First-principles data

Ca2ZnSb2 (P21/c, no. 14) was studied in r2SCAN+rVV10, where its formation energy from the elements equals -0.94 eV atom⁻¹.
Within r2SCAN, Zr6In2Al (P-62m, no. 189) is found to have a density of states at the Fermi level of 0.95 per eV per atom.
K2LiTaO4 (I-4, no. 82) was studied in r2SCAN, where its electron occupation of the 3p subshell per potassium atom equals 6.0, its occupied K 3p band centre relative to the VBM equals -11.58 eV, its electron occupation of the 5d subshell per tantalum atom equals 2.6, its occupied Ta 5d band centre relative to the VBM equals -2.16 eV, its electron occupation of the 2p subshell per oxygen atom equals 5.0 and its occupied O 2p band centre relative to the VBM equals -1.10 eV.
Within r2SCAN+rVV10, Rb2AgVS4 (Fddd, no. 70) is found to have a ratio of bulk to shear moduli (K/G) of 2.24, a longitudinal elastic wave velocity (vl) of 3.14 km s⁻¹, a vt of 1.66 km s⁻¹, a Debye sound velocity vD of 1.86 km s⁻¹, a Debye characteristic temperature of 183 K and a κ_min of 0.40 W/(m·K).
Within r2SCAN, Sc5Co4Al (P4/mmm, no. 123) is found to have a logarithmic derivative of the magnetic moment with respect to volume of 1.91 and a bulk modulus under hydrostatic loading of 91.7 GPa.
Within r2SCAN, SrMg5Pt2 (Immm, no. 71) is found to have a density of states at the Fermi level of 0.54 per eV per atom.
Within r2SCAN+U+rVV10, Cs2MgNiBr6 (R-3m, no. 166) is found to have a mean Cs Bader volume of 36.4 Å^3, a mean Mg Bader volume of 5.9 Å^3, a mean Ni Bader volume of 11.3 Å^3 and a mean Br Bader volume of 35.2 Å^3.
Within r2SCAN, TaRh2Pt3 (Fddd, no. 70) is found to have a principal component of the electric field gradient at the tantalum site of 6.07 ×10²¹ V/m², an EFG asymmetry (Ta) of 0.16, an abs(CQ) for Ta of 465 MHz, a highest nuclear quadrupole resonance frequency of tantalum of 99.4 MHz, a principal component of the electric field gradient at the rhodium site of 1.87 ×10²¹ V/m² and an EFG asymmetry (Rh) of 0.60.